{"compound": "β-silicon nitride", "space_group": "P63/m", "system": "(V(N) + H(i)) complex, 3-fold Si-coordinated N site, mean distance 1.73 Å, total magnetic moment 0 μB for q = 0 and 1 μB for q = -1, metastable configuration for q = -1", "method": "DD-r2SCAN", "remark": "one charge is never the lowest (negative U)", "(0/-) acceptor level above the valence band [eV]": 5.36, "(0/-) acceptor level below the conduction band [eV]": 1.60}
{"compound": "amorphous In-Ga-O with In:Ga = 1:2", "system": "O atom (bonded to 2 In and 1 Ga; 3.02 Å from the defect) at an O vacancy holding one H (charge -1; as H on metal; the missing O was bonded to 3 Ga; nearest metals Ga at 2.0 Å, Ga at 2.0 Å, Ga at 2.6 Å, In at 3.2 Å and Ga at 3.3 Å)", "method": "r²SCAN", "remark": "such values missed their lab check; a learned potential made the glass; metals trap two of the electrons, and in HSE06 such forms are almost never as stable as charge +1", "¹⁷O C_Q [MHz]": 5.39, "EFG asymmetry parameter η": 0.20}
{"compound": "TaC", "space_group": "Fm-3m", "system": "Sb migration by the vacancy mechanism, on Ta's site, paired with a vacancy of Ta", "method": "optB86b-vdW on r2SCAN geometries", "remark": "not checked against measurements; activation energies built on it missed their lab check", "barrier to long-range 3D migration [eV]": 5.21, "maximum saddle-point energy of the dopant-moving jumps, with the lowest dopant–vacancy pair as zero [eV]": 2.66}
{"compound": "elementary step SiHCl3* → SiHCl2* + Cl* on the Ir-precovered (19.1 per nm²) Si-terminated IrSi(011) surface, axes b < a < c", "system": "surface cell area 1.57 nm²", "method": "RPBE//rev-vdW-DF2", "remark": "the surface itself rearranges; the clean surface's value is doubtful; the saddle is mainly another motion than the bond's breaking; it binds differently on the clean surface", "ΔETS relative to the clean surface (gas-phase reference for both) [eV]": 0.31}
{"compound": "the aqueous equilibrium [Hf(OH)6]²⁻ + C6H5NO2 ⇌ [Hf(C6H4NO2)(OH)5]²⁻ + H2O", "system": "ligand, in any protonation state: picolinate", "method": "PBE0-D3(BJ)/SMD//B3LYP-D4 with no outer waters", "remark": "not checked against measurements, and ωB97M-V/SMD's mean absolute error on binding constants is 9.3 log units", "log10(Keq) at T = 25 °C": 5.6}
{"compound": "a free-standing (001) film of 6 cation layers cut from polar orthorhombic (Pca21) HfO2", "system": "polar axis c, 1×2 cell, with 2 × (OH⁻ added on the positive face and H⁺ added on the negative face), doped with 1 Ta for Hf and 1 N for O per 52 Å² cell, dopants in the outermost cation layer at the polarization's negative face", "method": "r2SCAN+rVV10", "remark": "not checked against measurements", "smallest Ta-to-N distance r_min [Å]": 3.88, "average bond vector change in regions remote from the dopants [Å]": 0.00}
{"compound": "amorphous Ga-Zn-O with Ga:Zn = 5:1", "system": "Ga atom (bonded to 4 O; 3.58 Å from the defect) at an O vacancy holding one H (charge -1; as H on metal; the missing O was bonded to 3 Ga and 1 Zn; nearest metals Ga at 1.6 Å, Ga at 1.7 Å, Ga at 2.3 Å, Zn at 2.6 Å and Ga at 3.4 Å)", "method": "r²SCAN", "remark": "not checked against measurements; a learned potential made the glass; metals trap two of the electrons; without the cell's charged background, about 0.2 eV higher per unit of positive charge; with the core hole its sign may differ", "initial-state Ga 1s core-level binding energy shift relative to the Ga average in the defect-free film [eV]": 0.22, "initial-state ΔBE(Ga 1s) vs. the same atom without the defect [eV]": 0.03}
{"compound": "an extra Ir atom in amorphous MgAl2O4", "system": "charge +1, Fermi level at mid-gap, mean over cells' lowest sites", "method": "HSE06 on r2SCAN geometries", "remark": "not checked against measurements; a learned potential made the glass", "solution energy relative to a free Ir atom [eV]": -2.94}